Computed values

Within r2SCAN on HSE06 geometries, antisite Si on the C sublattice next to substitutional Ti on the Si site in 4H-SiC (4H polytype, charge -1, spin 1/2, on the quasi-cubic site of C and the quasi-cubic site of Si, about Cs symmetry) (remark: a mean over unlike nuclei or directions) is found to have a total spin population on the C atoms of 0.18 electrons, a total spin population on the Si atoms of 0.26 electrons and a total spin population on the Ti atoms of 0.56 electrons.